First-principles data

- C on Ga's site with added H near the interface of Al2O3 on GaN(0001), 5.9 Å into the GaN from interface 1, the Ga face, (0001), of GaN against Al2O3: HSE06 (remark: one site in one model; the passivant doesn't stay bonded at the defect; not checked against measurements) binding energy (positive if bound) relative to a free H atom (charge +2 before and after) 4.45 eV, binding energy (positive if bound) relative to a free H atom (charge +1 before and after) 2.40 eV, binding energy (positive if bound) relative to a free H atom (Fermi level at the VBM of GaN) 4.45 eV, binding energy (positive if bound) relative to a free H atom (Fermi level at mid-gap of GaN) 3.03 eV
- N on C's site with added H near the interface of nitrided SiO2 on the polar faces of 4H-SiC, 1.4 Å into the 4H-SiC from interface 1, the Si face, (0001), of 4H-SiC against nitrided SiO2: r2SCAN (remark: one site in one model; its depth differs with its charge; not checked against measurements) binding energy (positive if bound) relative to a free H atom (charge +1 before and after) 0.14 eV, binding energy (positive if bound) relative to a free H atom (Fermi level at the VBM of 4H-SiC) 2.80 eV, binding energy (positive if bound) relative to a free H atom (Fermi level at mid-gap of 4H-SiC) 1.50 eV
- N on Si's site with added H near the interface of SiO2 on Si0.75Ge0.25(001) strained to Si, 8.1 Å into the Si0.75Ge0.25 from interface 1: HISS (remark: one site in one model; not checked against measurements) binding energy (positive if bound) relative to a free H atom (charge +1 before and after) 2.33 eV
- dangling bond on a Si atom back-bonded to three Si atoms, with H added, near the interface between HfSiO4 and Si(001), depth 0.7 Å in the Si, upper (001) face against HfSiO4, interface 1: HSE06 (remark: one site in one model; a lower structure may be missing; this method missed its lab check) binding energy (positive if bound) relative to a free H atom (charge 0 before and after) 3.42 eV, binding energy (positive if bound) relative to a free H atom (Fermi level at the VBM of Si) 3.31 eV, binding energy (positive if bound) relative to a free H atom (Fermi level at mid-gap of Si) 3.42 eV, binding energy (positive if bound) relative to a free H atom (Fermi level at the CBM of Si) 3.22 eV
- an N vacancy with added H near the interface of Si3N4 on the polar faces of Al0.25Ga0.75N, 1.2 Å into the amorphous Si3N4 from interface 1, the metal face, (0001), of Al0.25Ga0.75N against Si3N4: r2SCAN (remark: one site in one model; the passivant doesn't stay bonded at the defect; its depth differs with its charge; not checked against measurements) binding energy (positive if bound) relative to a free H atom (charge +3 before and after) 3.06 eV, binding energy (positive if bound) relative to a free H atom (charge +2 before and after) 3.85 eV, binding energy (positive if bound) relative to a free H atom (Fermi level at the VBM of Al0.25Ga0.75N) 3.21 eV, binding energy (positive if bound) relative to a free H atom (Fermi level at mid-gap of Al0.25Ga0.75N) 2.55 eV
- near-interface V_N–H defect in the Al2O3/Al0.25Ga0.75N(0001) stack, 1.5 Å from the Al2O3/Ga-face Al0.25Ga0.75N(0001) interface (interface 1), on the Al0.25Ga0.75N side: HISS (remark: one site in one model; includes a wider rearrangement of the stack; its depth differs with its charge; not checked against measurements) binding energy (positive if bound) relative to a free H atom (charge -1 before and after) 2.22 eV, binding energy (positive if bound) relative to a free H atom (charge -2 before and after) 2.91 eV, binding energy (positive if bound) relative to a free H atom (Fermi level at the CBM of Al0.25Ga0.75N) 2.62 eV
- near-interfacial P_Si defect with H incorporated in Si3N4-on-Si(001), distance from interface 1 into the Si: 9.3 Å: HSE06 (remark: one site in one model; the passivant doesn't stay bonded at the defect; its depth differs with its charge; not checked against measurements) binding energy (positive if bound) relative to a free H atom (Fermi level at mid-gap of Si) 1.05 eV, binding energy (positive if bound) relative to a free H atom (Fermi level at the CBM of Si) 1.61 eV
- carbon on the oxygen site with added hydrogen near the interface of a-SiO2 on a-InGaZnO4, depth in a-InGaZnO4 = 1.7 Å, relative to interface 1: HSE06 (remark: one site in one model; includes a wider rearrangement of the stack; an unsure charge correction; the passivant doesn't stay bonded at the defect; not checked against measurements) binding energy (positive if bound) relative to a free H atom (charge +4 before and after) 0.94 eV